First-principles data

Si(100)-(2×1), with one H on each dimer atom versus amorphous SiO2 with 4.1 OH per nm², initial uptake of Si2H6 with no inhibitor, precursor at 10 Pa
functional: transition-state theory on optB88-vdW//r2SCAN+rVV10 (no better than guessing on published processes)
remark: r2SCAN+rVV10 missed its lab check on sticking probabilities; first steps on ideal surfaces, not a film's selectivity; one patch of a glass that a learned potential made; the slab has a lower form; this approach missed its lab check on selectivity
log10 of the uptake rate on H-terminated Si over that on SiO2 (400 °C): -5.3
log10 of the uptake rate on H-terminated Si over that on SiO2 (500 °C): -4.4
log10 of the uptake rate on H-terminated Si over that on SiO2 (600 °C): -4.1